First-principles data

Formula; Symmetry; System; experiment; Theory; Result
zinc fluoride; No. 225; -; ZnF2 (rutile, P42/mnm): refractive index = 1.497 (single crystal); GGA-PBE; "softest optical mode frequency at q = 0 (negative if unstable) 171.0 1/cm; average ε∞ 2.801; mean long-wavelength refractive index 1.674; birefringence Δn (ne − no) 0.000"
CsRbAgBiCl6; No. 216; -; -; MACE-MPA-0 (machine-learned potential); softest optical mode frequency at q = 0 (negative if unstable) -31.58 1/cm
HfZr2TiSe8; No. 111; -; -; MACE-MPA-0 (machine-learned potential); softest optical mode frequency at q = 0 (negative if unstable) 50.19 1/cm
InGa2As3; No. 156; (10-10) in-plane biaxial strain of +1.6%; -; r²SCAN; softest optical mode frequency at q = 0 (negative if unstable) 47.42 1/cm
antifluorite dipotassium oxide; -; -; -; PET-OMAD-S (machine-learned potential); softest optical mode frequency at q = 0 (negative if unstable) 153.3 1/cm
SiGe; P3m1; +1% biaxial strain in the (0001) plane; -; MACE-MPA-0 (machine-learned potential); softest optical mode frequency at q = 0 (negative if unstable) 63.15 1/cm
thallium(I) chloride; No. 225; +2.25% [001] uniaxial strain; unstrained TlCl (Pm-3m): electronic permittivity = 5; GGA-PBE; "softest optical mode frequency at q = 0 (negative if unstable) 43.26 1/cm; average ε∞ 3.989"
fluorite-type PtAl2; Fm-3m; -; -; GGA-PBEsol; softest optical mode frequency at q = 0 (negative if unstable) 239.5 1/cm
InAlSb2; No. 156; lattice parameters set to InGaSb2 values; -; GGA-PBEsol; softest optical mode frequency at q = 0 (negative if unstable) 34.54 1/cm
Co3Al5; No. 6; -; -; PET-OMat-S (machine-learned potential); softest optical mode frequency at q = 0 (negative if unstable) 79.96 1/cm
SnSi5C6; No. 156; -; -; PET-OMat-S (machine-learned potential); softest optical mode frequency at q = 0 (negative if unstable) 95.90 1/cm
CdHgSSe; No. 160; +2.4% [0001] uniaxial strain, lateral dimensions fixed; -; Stillinger-Weber (force field); softest optical mode frequency at q = 0 (negative if unstable) 64.11 1/cm
Sn2SbVO6; No. 38; -; -; PET-OMat-S (machine-learned potential); softest optical mode frequency at q = 0 (negative if unstable) -118.1 1/cm
TiTaN2O; No. 69; -; -; MACE-MPA-0 (machine-learned potential); softest optical mode frequency at q = 0 (negative if unstable) -319.5 1/cm
CdHgZn2S4; No. 156; +2% (10-10) biaxial strain, out-of-plane dimension fixed; -; GGA-PBEsol; softest optical mode frequency at q = 0 (negative if unstable) 31.68 1/cm
Pt3Cu2Hg3; No. 99; -; -; PET-MAD-S 1.6 (machine-learned potential); softest optical mode frequency at q = 0 (negative if unstable) 38.25 1/cm
GeSi4C5; No. 156; -; -; GFN1-xTB (tight binding); softest optical mode frequency at q = 0 (negative if unstable) 117.0 1/cm
VZn2Al; No. 123; -3% (100) biaxial strain, out-of-plane dimension fixed; -; PET-MAD-S 1.6 (machine-learned potential); softest optical mode frequency at q = 0 (negative if unstable) 186.9 1/cm
gallium telluride; -; isolated sheet, biaxial in-plane strain ε = -1%; -; GGA-PBEsol; softest optical mode frequency at q = 0 (negative if unstable) 43.07 1/cm
zirconium titanate; No. 119; -; -; GGA-PBE; "softest optical mode frequency at q = 0 (negative if unstable) -175.2 1/cm; average ε∞ 5.559"
RuNi3Si8; No. 65; -; -; GFN1-xTB (tight binding); softest optical mode frequency at q = 0 (negative if unstable) -101.8 1/cm
skutterudite iridium triantimonide; -; -; -; r²SCAN; softest optical mode frequency at q = 0 (negative if unstable) 85.47 1/cm
TaW; No. 65; (001) in-plane biaxial strain of -1.2%; -; PET-OMat-S (machine-learned potential); softest optical mode frequency at q = 0 (negative if unstable) 125.5 1/cm
CaMg2Bi2; No. 164; -4.5% [11-20] uniaxial strain; -; WC; softest optical mode frequency at q = 0 (negative if unstable) 57.11 1/cm